Simulation summary

Formula  Space group  Case  Method  Remark  Result
trigonal Ta2C  P-3m1, trigonal  Au_i diffusion  PBEsol on r2SCAN geometries  not checked against measurements  barrier to migration parallel to the (001) plane 3.56 eV; upper limit on the migration energy for diffusion in all three dimensions 4.92 eV; solution energy at the highest saddle point, relative to bulk Au 10.11 eV
hexagonal MoP  P-6m2, hexagonal  vacancy-mediated migration of Ca, substitutional on the Mo site, paired with V_Mo  RPBE on r2SCAN geometries  not checked against measurements; a structure wasn't relaxed in its final electronic state; activation energies built on it missed their lab check  barrier to migration parallel to the (001) plane 3.78 eV; upper limit on the migration energy for diffusion in all three dimensions 5.15 eV; energy of the highest solute–vacancy exchange transition state above the lowest-energy solute–vacancy pair 1.25 eV
hexagonal TaN  P-62m, hexagonal  vacancy-mediated migration of Al, substitutional on the Ta site, paired with V_Ta  r²SCAN  not checked against measurements; activation energies built on it missed their lab check  barrier to migration parallel to the (001) plane 3.68 eV; upper limit on the migration energy for diffusion in all three dimensions 4.78 eV; energy of the highest solute–vacancy exchange transition state above the lowest-energy solute–vacancy pair 0.50 eV
anatase TiO2  I41/amd, tetragonal  Ru_i diffusion, path: the lowest for long-range travel, charge +2  GGA-PBEsol  not checked against measurements  migration energy ΔE_m 1.54 eV; pressure derivative of the migration barrier, dE_m/dP 0.2 Å^3; rate of change of the diffusion barrier with equibiaxial tensile strain in the (001) plane -38 meV/%; lower limit over orientations of the slope of hopping barrier versus tensile strain, uniaxial loading along [100] -63 meV/%; max. dE_m/dε over orientations (uniaxial stress ∥ [100], tensile ε > 0) 31 meV/%
hexagonal TiB2  P6/mmm, hexagonal  Zn_i diffusion  RPBE on r2SCAN geometries  not checked against measurements  barrier to migration parallel to the (001) plane 1.85 eV; migration barrier in all three dimensions 2.31 eV; true interstitial energy above the ground-state configuration on a host lattice site 1.65 eV; E_m for the direct interstitial mechanism, solute never residing on a host site 0.20 eV
c-BAs  -  Mn_i diffusion, path: the lowest for long-range travel, charge 0  GGA-PBEsol  not checked against measurements  migration energy ΔE_m 1.92 eV; pressure derivative of the migration barrier, dE_m/dP 5.5 Å^3; lowest slope of migration energy vs. tensile biaxial strain in the (001) plane among hop orientations -85 meV/%; strain derivative of the migration barrier for biaxial strain in the (001) plane (tensile positive), maximum over orientations -58 meV/%; lower limit over orientations of the slope of hopping barrier versus tensile strain, uniaxial loading along [110] -87 meV/%; max. dE_m/dε over orientations (uniaxial stress ∥ [110], tensile ε > 0) 18 meV/%
ZrC  Fm-3m  Sc migration by the vacancy mechanism, on Zr's site, paired with a vacancy of Zr  r²SCAN  not checked against measurements; a lower path may be missing; activation energies built on it missed their lab check  migration barrier in all three dimensions 5.30 eV; energy of the highest solute–vacancy exchange transition state above the lowest-energy solute–vacancy pair 4.11 eV
WC  P-6m2  Sc migration by the vacancy mechanism, on W's site, paired with a vacancy of W  RPBE on r2SCAN geometries  not checked against measurements; activation energies built on it missed their lab check  barrier to migration parallel to the (001) plane 3.74 eV; upper limit on the migration energy for diffusion in all three dimensions 3.84 eV; energy of the highest solute–vacancy exchange transition state above the lowest-energy solute–vacancy pair 1.40 eV
hexagonal MoC  P-6m2, hexagonal  vacancy-mediated migration of Ge, substitutional on the Mo site, paired with V_Mo  optB86b-vdW on r2SCAN geometries  not checked against measurements; activation energies built on it missed their lab check  barrier to migration parallel to the (001) plane 2.88 eV; upper limit on the migration energy for diffusion in all three dimensions 3.41 eV; energy of the highest solute–vacancy exchange transition state above the lowest-energy solute–vacancy pair 0.36 eV
cubic HfC  Fm-3m, cubic  vacancy-mediated migration of Co, substitutional on the C site, paired with V_C  PBEsol on r2SCAN geometries  not checked against measurements; a lower path may be missing; activation energies built on it missed their lab check  migration barrier in all three dimensions 2.09 eV; energy of the highest solute–vacancy exchange transition state above the lowest-energy solute–vacancy pair 0.36 eV
diffusion of the pair of substitutional In and a vacancy on Al sites along the Σ5 (310)[001] symmetric tilt grain boundary in L12 Al3Sc  -  -  RPBE  not checked against measurements  migration energy barrier in the [001] direction 1.18 eV; migration energy barrier in the [1-30] direction 1.94 eV; minimum migration barrier over directions, relative to the bulk value 0.20 eV; migration barrier in the easiest direction minus the bulk's, plus the segregation energy -0.96 eV
cubic NbC  Fm-3m, cubic  vacancy-mediated migration of Ag, substitutional on the C site, paired with V_C  RPBE on r2SCAN geometries  not checked against measurements; the ideal crystal is unstable in this method; activation energies built on it missed their lab check  migration barrier in all three dimensions 2.91 eV; energy of the highest solute–vacancy exchange transition state above the lowest-energy solute–vacancy pair 2.75 eV
diffusion of the pair of substitutional Cu and a vacancy on Si sites along the coincidence interface of tetragonal MoSi2(110) with Ti-terminated TiN(111)  -  4:9 supercell match, relative rotation 0.1°, with the strain (0.9% and 0.6%) applied to TiN  GGA-PBEsol  the same calculation in r2SCAN missed its lab check; an idealized interface  migration energy barrier in the [-111] direction 1.74 eV; migration barrier in the plane, perpendicular to [-111] 1.74 eV; minimum migration barrier over directions, relative to the bulk value 1.23 eV; migration barrier in the easiest direction minus the bulk's, plus the segregation energy 0.14 eV
NbN  P-6m2  Pd migration by the vacancy mechanism, on N's site, paired with a vacancy of N  PBEsol on r2SCAN geometries  not checked against measurements; an upper bound; activation energies built on it missed their lab check  barrier to migration parallel to the (001) plane 2.96 eV; upper limit on the migration energy for diffusion in all three dimensions 4.33 eV; energy of the highest solute–vacancy exchange transition state above the lowest-energy solute–vacancy pair 1.07 eV
Ta5N6  P63/mcm  Ru migration by the interstitial mechanism  RPBE on r2SCAN geometries  not checked against measurements; a lower path may be missing; may be a little too low, as the path may rely on the cell's periodic images  barrier to migration parallel to the (001) plane 2.83 eV; upper limit on the migration energy for diffusion in all three dimensions 4.25 eV; solution energy at the highest saddle point, relative to bulk Ru 7.28 eV
diffusion of the pair of substitutional Ru and a vacancy on Al sites in bulk CsCl-type RhAl  -  -  GGA-PBEsol  not checked against measurements; not relaxed in its magnetic state; a lower path may exist  activation barrier for migration 3.47 eV
cubic Ni3Si  Pm-3m, cubic  Mn_i diffusion  RPBE on r2SCAN geometries  not checked against measurements  barrier to migration parallel to the (100) plane 0.76 eV; migration barrier in all three dimensions 1.23 eV; solution energy at the highest saddle point, relative to bulk Mn 4.04 eV; true interstitial energy above the ground-state configuration on a host lattice site 0.66 eV; E_m for the direct interstitial mechanism, solute never residing on a host site 0.82 eV
cubic Cu  Fm-3m, cubic  vacancy-mediated migration of Y, substitutional on the Cu site, paired with V_Cu  RPBE on r2SCAN geometries  not checked against measurements  migration barrier in all three dimensions 0.69 eV; vacancy–solute binding energy, positive for attraction 0.58 eV
cassiterite (SnO2)  -  N_i diffusion, path: the lowest for long-range travel along one line, charge +3  r²SCAN  not checked against measurements  migration energy ΔE_m 0.66 eV; pressure derivative of the migration barrier, dE_m/dP -2.8 Å^3; rate of change of the diffusion barrier with equibiaxial tensile strain in the (001) plane 35 meV/%; lower limit over orientations of the slope of hopping barrier versus tensile strain, uniaxial loading along [100] -13 meV/%; max. dE_m/dε over orientations (uniaxial stress ∥ [100], tensile ε > 0) 28 meV/%
cubic RuSi  Pm-3m, cubic  vacancy-mediated migration of Sc, substitutional on the Ru site, paired with V_Ru  PBEsol on r2SCAN geometries  not checked against measurements; an upper bound; activation energies built on it missed their lab check  migration barrier in all three dimensions 3.73 eV; energy of the highest solute–vacancy exchange transition state above the lowest-energy solute–vacancy pair 2.37 eV
hafnon (HfSiO4)  -  Zn_i diffusion, path: the lowest for long-range travel along one line, charge 0  HSE  not checked against measurements  migration energy ΔE_m 0.66 eV; pressure derivative of the migration barrier, dE_m/dP -1.1 Å^3; rate of change of the diffusion barrier with equibiaxial tensile strain in the (001) plane -126 meV/%; dE_m/dε (uniaxial stress ∥ [100], tensile ε > 0) -60 meV/%
cubic OsAl  Pm-3m, cubic  vacancy-mediated migration of La, substitutional on the Al site, paired with V_Al  r²SCAN  not checked against measurements; an upper bound; activation energies built on it missed their lab check  migration barrier in all three dimensions 5.04 eV; energy of the highest solute–vacancy exchange transition state above the lowest-energy solute–vacancy pair 2.63 eV
hexagonal Ta2AlC  P63/mmc, hexagonal  vacancy-mediated migration of Fe, substitutional on the Al site, paired with V_Al  optB86b-vdW on r2SCAN geometries  not checked against measurements; activation energies built on it missed their lab check  barrier to migration parallel to the (001) plane 0.79 eV; energy of the highest solute–vacancy exchange transition state above the lowest-energy solute–vacancy pair 0.79 eV
NbAl3  I4/mmm  Hf migration by the vacancy mechanism, on Al's site, paired with a vacancy of Al  r²SCAN  not checked against measurements; an upper bound; activation energies built on it missed their lab check  barrier to migration parallel to the (001) plane 1.40 eV; upper limit on the migration energy for diffusion in all three dimensions 1.82 eV; energy of the highest solute–vacancy exchange transition state above the lowest-energy solute–vacancy pair 0.51 eV
zinc-blende BN  -  S_i diffusion, path: the lowest for long-range travel, charge +2  r²SCAN  a change of spin could lower the barrier; not checked against measurements  migration energy ΔE_m 4.87 eV
Ta2N  P-31m  Sb migration by the vacancy mechanism, on Ta's site, paired with a vacancy of Ta  PBEsol on r2SCAN geometries  not checked against measurements; activation energies built on it missed their lab check  barrier to migration parallel to the (001) plane 4.24 eV; upper limit on the migration energy for diffusion in all three dimensions 4.43 eV; energy of the highest solute–vacancy exchange transition state above the lowest-energy solute–vacancy pair 4.11 eV
hexagonal Hf  P63/mmc, hexagonal  vacancy-mediated migration of Ag, substitutional on the Hf site, paired with V_Hf  r²SCAN  not checked against measurements  barrier to migration parallel to the (001) plane 0.95 eV; upper limit on the migration energy for diffusion in all three dimensions 1.04 eV; energy of the highest solute–vacancy exchange transition state above the lowest-energy solute–vacancy pair 0.82 eV; vacancy–solute binding energy, positive for attraction 0.09 eV
hexagonal NbSi2  P6222, hexagonal  vacancy-mediated migration of Ir, substitutional on the Si site, paired with V_Si  PBEsol on r2SCAN geometries  not checked against measurements; activation energies built on it missed their lab check  diffusion barrier along [001] 1.07 eV; upper limit on the migration energy for diffusion in all three dimensions 1.28 eV; energy of the highest solute–vacancy exchange transition state above the lowest-energy solute–vacancy pair 1.07 eV